DFT results

r2SCAN meta-GGA run on an O vacancy with added F near the interface of amorphous SiO2 on amorphous InGaZnO4 (model 2), 1.2 Å into the amorphous InGaZnO4 from interface 1 (remark: one site in one model; shallow levels aren't counted) finished: stable charge across the gap of amorphous InGaZnO4 = 1 e
HSE06 hybrid DFT run on Ga_Al near the a-Al2O3/a-InGaZnO4 interface, d = 5.1 Å from interface 1 into a-Al2O3, local coordination 5 × O (remark: one site in one model; shallow levels aren't counted) finished: stable charge across the gap of amorphous InGaZnO4 = 0.00 e
TASK run on O-vacancy defect near the interface of an amorphous HfO2 film on amorphous InGaZnO4, d = 3.1 Å from interface 1 into a-HfO2, local coordination 3 × Hf (remark: one site in one model; shallow levels aren't counted; a nearby site is lower; a lower state of another sort isn't counted; a lower structure may be missing) finished: stable charge across the gap of amorphous InGaZnO4 = 2 e